DFT results

HgGeTe (P3m1) by r2SCAN+rVV10 => crystallographic density Dx 8.19 g/cc, formation energy ΔEcp relative to the most competing phases 133 meV per atom, cohesive energy Ec 2.40 eV atom⁻¹, DOS(EF) 0.21 per eV per atom
V2SiO4 (Pnma) by r2SCAN+U => crystallographic density Dx 4.16 g/cc
C9 Mg1 Si9 (P3m1, No. 156) by PBEsol => crystallographic density Dx 3.18 g/cc, formation energy ΔEcp relative to the most competing phases 24 meV per atom
Cs3 Ga1 O3 (C2/m, No. 12) by r2SCAN+U => crystallographic density Dx 5.25 g/cc
Cs2LiRh2ZnAs2Se2 (P-4m2) by r2SCAN => crystallographic density Dx 5.71 g/cc, formation energy ΔEcp relative to the most competing phases 8 meV per atom, cohesive energy Ec 3.60 eV atom⁻¹, DOS(EF) 0.16 per eV per atom
Cs2 Na1 O6 P3 S3 (P213, No. 198) by r2SCAN => crystallographic density Dx 3.00 g/cc, formation energy ΔEcp relative to the most competing phases 60 meV per atom, cohesive energy Ec 4.41 eV atom⁻¹
H1 Li4 Si2 (Cmmm, No. 65) by r2SCAN => crystallographic density Dx 1.55 g/cc, formation energy ΔEcp relative to the most competing phases -3 meV per atom, cohesive energy Ec 2.88 eV atom⁻¹, DOS(EF) 0.08 per eV per atom
H3 Ni1 Sr1 (P63/mmc, No. 194) by r2SCAN => crystallographic density Dx 4.93 g/cc, formation energy ΔEcp relative to the most competing phases 35 meV per atom, cohesive energy Ec 3.14 eV atom⁻¹, DOS(EF) 0.21 per eV per atom
Au2 Mg1 O3 (P6322, No. 182) by r2SCAN => crystallographic density Dx 10.09 g/cc, formation energy ΔEcp relative to the most competing phases -10 meV per atom, cohesive energy Ec 3.94 eV atom⁻¹
Al1 F4 N1 O1 (Pmmn, No. 59) by r2SCAN+rVV10 => crystallographic density Dx 2.89 g/cc, formation energy ΔEcp relative to the most competing phases -28 meV per atom, cohesive energy Ec 4.61 eV atom⁻¹
Cu3Ni2VO6 (C2/m) by r2SCAN => crystallographic density Dx 5.89 g/cc, formation energy ΔEcp relative to the most competing phases 45 meV per atom, cohesive energy Ec 4.87 eV atom⁻¹, DOS(EF) 0.17 per eV per atom
ScSbO3 (R-3) by vdW-DF-cx => crystallographic density Dx 4.45 g/cc, formation energy ΔEcp relative to the most competing phases 56 meV per atom
Ag1 Cd2 Ga1 S2 Se2 (Cm, No. 8) by r2SCAN+rVV10 => crystallographic density Dx 5.26 g/cc, formation energy ΔEcp relative to the most competing phases 84 meV per atom, cohesive energy Ec 3.14 eV atom⁻¹
Al1 O10 Ta2 Tl2 V1 (Pna21, No. 33) by r2SCAN => crystallographic density Dx 6.66 g/cc, formation energy ΔEcp relative to the most competing phases 44 meV per atom, cohesive energy Ec 6.15 eV atom⁻¹
Ba3ZrSnO6 (R-3c) by r2SCAN => crystallographic density Dx 6.10 g/cc, formation energy ΔEcp relative to the most competing phases 214 meV per atom, cohesive energy Ec 5.69 eV atom⁻¹
ZrN (P63/mmc) by r2SCAN => crystallographic density Dx 7.23 g/cc, DOS(EF) 0.099 per eV per atom [expt.: ZrN (fcc, Fm-3m): density = 7.35 g/cm³]
In3 Na2 Sc1 Te6 (R-3m, No. 166) by r2SCAN+rVV10 => crystallographic density Dx 5.68 g/cc, formation energy ΔEcp relative to the most competing phases 19 meV per atom, cohesive energy Ec 3.29 eV atom⁻¹, DOS(EF) 0.14 per eV per atom
Cu2 H12 N4 O4 S1 (P-421c, No. 114) by r2SCAN+U => crystallographic density Dx 2.25 g/cc, formation energy ΔEcp relative to the most competing phases 13 meV per atom
Zn(OH)2·H2O (P1, No. 1) by r2SCAN => crystallographic density Dx 2.55 g/cc, formation energy ΔEcp relative to the most competing phases 33 meV per atom
Al1 N1 O1 Zn1 (Pca21, No. 29) by r2SCAN => crystallographic density Dx 4.61 g/cc, formation energy ΔEcp relative to the most competing phases 9 meV per atom, cohesive energy Ec 4.86 eV atom⁻¹
Ni13O20 (P-1) by r2SCAN+U => crystallographic density Dx 5.94 g/cc
Mn1 Se2 Ti1 (P-6m2, No. 187) by r2SCAN => crystallographic density Dx 5.80 g/cc, formation energy ΔEcp relative to the most competing phases 144 meV per atom, cohesive energy Ec 4.21 eV atom⁻¹, DOS(EF) 0.16 per eV per atom
Ca3Ni8ScO16 (Pm) by r2SCAN => crystallographic density Dx 5.50 g/cc, formation energy ΔEcp relative to the most competing phases 16 meV per atom, cohesive energy Ec 5.13 eV atom⁻¹, DOS(EF) 0.26 per eV per atom
Dy1 Hg4 Tm3 (Im-3m, No. 229) by r2SCAN => crystallographic density Dx 12.55 g/cc, formation energy ΔEcp relative to the most competing phases 1 meV per atom, DOS(EF) 0.65 per eV per atom